{"compound": "MgZn15Be16Te32", "space_group": "I-4m2", "system": "(111) surface", "method": "r2SCAN", "surface energy γ [J/m2]": 0.35}
{"compound": "tetragonal Sr2Fe2OSe2F2", "space_group": "I4/mmm", "system": "point defect Cl_i", "method": "r2SCAN", "remark": "with one F atom pushed out of its site, with the framework broken", "binding energy for single-Cl insertion [eV]": -0.97}
{"compound": "cubic cesium hexafluoroaluminate", "method": "HSE06", "theoretical smallest direct band-gap energy Eg,dir [eV]": 8.77}
{"compound": "ErVO4", "space_group": "I41/a", "method": "derived from HSE06, and from the study of self-trapping (r2SCAN+rVV10, with the carrier's self-interaction removed), with any spin-orbit correction", "remark": "4f levels left out", "theoretical bandgap with any SOC correction, minus the depth of the hole polaron level [eV]": 3.29}
{"compound": "Sc2Ge2O7", "space_group": "Fd-3m", "method": "HSE06", "theoretical energy band gap [eV]": 5.63}
{"compound": "orthorhombic Hg2MoO3(SeO3)", "space_group": "Pbcm", "method": "G0W0 with spin-orbit coupling", "theoretical energy band gap [eV]": 3.51}
{"compound": "chalcopyrite CdSnP2", "space_group": "I-42d", "system": "(110) surface, atoms: as cut", "method": "r2SCAN+rVV10", "E_vac − E_VBM (semilocal DFT) [eV]": 5.18, "CBM depth below vacuum (semi-local functional) [eV]": 4.37, "measured": "CdSnP2 (chalcopyrite, I-42d): electron affinity = 4.41 eV"}
{"compound": "monoclinic Ta18AlGe11", "space_group": "C2", "method": "r2SCAN", "formation enthalpy [eV per atom]": -0.33}
{"compound": "cubic Mn3Co4Al", "space_group": "Im-3m", "method": "r2SCAN", "average energy of a set of vacancies [eV]": 2.19}
{"compound": "rhombohedral Bi6IrO12", "space_group": "R-3", "method": "HSE06", "theoretical energy band gap [eV]": 1.48}
{"compound": "monoclinic BaCa15Ge16O48 (11-1)", "space_group": "Cm", "method": "r2SCAN", "remark": "perhaps lowered by a distortion", "surface energy γ [J/m2]": 1.26}
{"compound": "tetragonal Hf7Sn8RuF48", "space_group": "I4/mmm", "method": "r2SCAN0", "formation enthalpy [eV per atom]": -3.30}
{"compound": "PaMoO5", "space_group": "C2/c", "method": "r2SCAN", "mass per unit volume [g/cm^3]": 6.98, "energy relative to competing phases [meV per atom]": 57, "cohesive energy (E_coh) [eV per atom]": 6.67}
{"compound": "monoclinic Zn3Sb2 (trizinc diantimonide)", "space_group": "C2/m", "system": "(111) surface plane", "method": "r2SCAN+rVV10", "surface energy γ [J/m2]": 0.48}
{"compound": "orthorhombic LaInS3", "space_group": "Pnma", "method": "r2SCAN", "formation enthalpy [eV per atom]": -1.63}
{"compound": "GdFe4B", "space_group": "P6/mmm", "method": "r2SCAN", "G [GPa]": 85, "Young's modulus of elasticity [GPa]": 213}